Calculations on GaIn<sub>2</sub>Zn<sub>3</sub>As<sub>3</sub>Te<sub>3</sub> [Pmm2, #25] with r2SCAN+rVV10 yield a binding energy of a hydrogen-like donor of 5.7 meV, an orbital radius of a hydrogen-like donor of 100.6 Å and a static permittivity that screens a point charge of 12.7.